Computed values

Calculations on Zn substituting for V in MgVO3 (Cmcm) (8.33% Zn) with BEEF-vdW yield a total magnetization of the cell of 8.999 Bohr magnetons and a maximum local spin moment of 0.974 Bohr magnetons.